## amorphous HfSiO4 with a PtRe overlayer
r2SCAN with HSE06 band edges results
remark: a learned potential made the glass; doubtful
barrier height ΦBp: 3.90 eV

## Be3Ca on amorphous SiO2
DFT-r2SCAN results
remark: a learned potential made the glass
effective workfunction Φ_eff: 3.08 eV
work function of the metal surface exposed by separating the interface: 2.70 eV
unrelaxed work of adhesion: 2.42 J/m^2

## cubic RbF(100) with a hexagonal MoSe2(0001) overlayer
r2SCAN+rVV10 with HSE06 band edges results
valence-band edge of MoSe2 above that of RbF: 2.54 eV
conduction-band edge of MoSe2 above that of RbF: -3.80 eV

## rhombohedral CaSnF6(01-12) covered by cubic ScPt(110)
r2SCAN+rVV10 with HSE06 band edges results
remark: this method failed a lab check: a barrier's change between two metals on one substrate
barrier height ΦBn: 0.308 eV
barrier height ΦBp: 7.66 eV

## rhombohedral BaGeF6(01-12) with a cubic FeCo(110) overlayer
r2SCAN+rVV10 results
shortest interatomic distance across the interface: 2.07 Å
interface dipole (ID): 1.02 eV

## tetragonal PbClF(001) with a cubic BAs(110) overlayer
r2SCAN+rVV10 with HSE06 band edges results
valence-band edge of BAs above that of PbClF: 3.29 eV
conduction-band edge of BAs above that of PbClF: 0.756 eV

## monolayer GeS on Sb(0001)
r2SCAN+rVV10 results
rigid work of separation: 0.317 J/m^2
out-of-plane spacing between the 2D layer and the electrode: 3.16 Å
contact work function: 4.30 eV
ΔE_vac on adding the sheet: 0.0653 eV

## tetragonal AlGaAs2(100) [zincblende (110)] with a tetragonal LaOF(100) overlayer
r2SCAN+rVV10 with HSE06 band edges results
valence-band edge of LaOF above that of AlGaAs2: -3.42 eV
conduction-band edge of LaOF above that of AlGaAs2: 1.22 eV

## orthorhombic Nb5B6(010) with a fcc Al(100) overlayer
r2SCAN+rVV10 results
work of separation per unit area: 4.09 J/m^2
shortest interatomic distance across the interface: 2.51 Å
ΔΦ (Al relative to Nb5B6): 0.398 eV

## tetragonal AgInS2(110) with a tetragonal AgAuF4(110) overlayer
r2SCAN+rVV10 results
work of separation per unit area: 0.707 J/m^2
shortest interatomic distance across the interface: 2.27 Å
interface dipole (ID): -0.544 eV

## R-3 CrBr3(0001) on P63mc ZnO(0001)A
r2SCAN+rVV10 with HSE06 band edges results
valence-band edge of CrBr3 above that of ZnO: -1.28 eV
conduction-band edge of CrBr3 above that of ZnO: -0.797 eV

## chalcopyrite CuBS2(103) with a rhombohedral RbPrSe2(0001) overlayer
r2SCAN+rVV10 results
work of separation per unit area: 0.275 J/m^2
shortest interatomic distance across the interface: 3.26 Å
interface dipole (ID): -2.59 eV